Compound & Space group & System & Theory & Remark & Defect formation energy [eV] \\
\hline
YCoGa5 & P4/mmm & neutral Ga vacancy (12-fold site), 28-atom cell, from the pure elements & r2SCAN & doubtful: it includes the strain energy of another functional's geometry & 1.3 \\
orthorhombic ordered Cd0.5Zn0.5O & Pmm2 & neutral missing Zn atom, +1% biaxial strain in the (100) plane of the ordered structure, 32-atom supercell, referenced to the pure elements & SevenNet-l3i5 (machine-learned potential) & - & 4.8 \\